Simulation summary

La2H5 in I41/amd was studied in DFT-PBE, where its N(E) within ~0.4 eV of EF equals 0.190 states/eV per atom. The S_P defect (next to 6 Os and 3 Zr) in trigonal ZrOsP in P31m (1 in 9) was studied in DFT (LDA) (remark: doubtful: the average over energy may be far from the value at the Fermi level itself, and can even change the other way), where its N(E) within ~0.4 eV of EF equals 0.470 states/eV per atom. Within DFT-r2SCAN, a neutral Sb vacancy in SrPtSb in P-6m2 (under +0.75% of biaxial strain in the (0001) plane (on the ordered crystal's own axes), 24-atom cell) is found to have a N(E) within ~0.4 eV of EF of 0.490 states/eV per atom. hcp Cd in P6₃/mmc was studied in DFT-r2SCAN, where its N(E) within ~0.4 eV of EF equals 0.224 states/eV per atom.